Simulation summary

ZnAgPt$_{2}$ in #123
functional: BLYP
E$_{form}$: -0.34 eV atom⁻¹

Nb3W2 in I4/mmm
functional: PET-OMat-S (machine-learned potential)
G$_{H}$: 44.20 GPa
modulus of elasticity (Hill average): 123.9 GPa
second-order elastic constant C$_{11}$: 307.9 GPa
second-order elastic constant C$_{12}$: 165.7 GPa
second-order elastic constant C$_{13}$: 162.6 GPa
second-order elastic constant C$_{33}$: 304.1 GPa

Cd4Zn3S6Se in R3m, at 2 GPa
functional: r2SCAN+D3(BJ)
calculated band gap: 1.29 eV

ZrMgN$_{2}$ in #166, at 10 GPa
functional: PET-OMat-S (machine-learned potential)
average volume per atom: 11.0 A^3/atom

Ag$_{2}$Lu$_{2}$Sr$_{3}$O$_{5}$Se$_{2}$ in #139
functional: r2SCAN+D3(BJ)
remark: without LO-TO splitting
top zone-centre optical mode: 726 cm-1

Ga$_{4}$SrO$_{7}$ in #15, +1.5% uniaxial strain along [010], other dimensions held
functional: DFT-LDA
calculated band gap: 2.41 eV

AuScGe in #186, -0.5% uniaxial strain along [11-20]
functional: DFT (PBEsol)
mean strain normal to the load axis: 0.183 %

NiAlSb in F-43m
functional: hybrid DFT (HSE06)
lowest q = 0 optical phonon frequency ν$_{opt}$ (minus sign if imaginary): 209.5 cm-1

Ti$_{3}$La in #187
functional: DFT (PBEsol)
E$_{form}$: 0.23 eV atom⁻¹

Zn$_{2}$PbSeTe$_{2}$ in #8, on the lattice of PbCd2SeTe2
functional: hybrid DFT (HSE06)
calculated band gap: 1.72 eV

NbO in Pm-3m
functional: r2SCAN+D3(BJ)
electronic DOS in a window of about ±0.2 eV centered on the Fermi energy: 0.337 states/eV per atom

MgHgTe2 in C2/m
functional: DFT (PBEsol)
G$_{H}$: 10.78 GPa
modulus of elasticity (Hill average): 27.77 GPa
Poisson's ratio (Hill): 0.288
aggregate compressional wave velocity V$_{P}$: 2.285 km/s
aggregate shear-wave velocity V$_{S}$: 1.247 km/s
θ$_{D}$ from elastic constants: 135.2 K